Computed values

[r²SCAN+D3(BJ)] Sb₄S₃Se₃ (P2₁/m): electron band mass = 0.34 m0
[PBE+D3] Ga2SeS (P63mc), -1% uniaxial strain along [1-100]: electron band mass = 0.15 m0
[DFT (PBE)] SrC2N2S2 (C2/c) (remark: doubtful): electron band mass = 1.67 m0
[PBE+D3(BJ)] Bi₂O₂ICl (Pmn2₁): electron band mass = 0.55 m0